[HISS] Ge•(Si₂Ge) dangling bond near the relaxed Si0.75Ge0.25(001)/SiO2 boundary, at a depth of 0.9 Å in the Si0.75Ge0.25 from interface 1 (remark: one site in one model; one charge is only metastable; the same calculation in HSE06 failed its lab check on Si and SiC): Et − Ev (+1/0), Si0.75Ge0.25 = -0.17 eV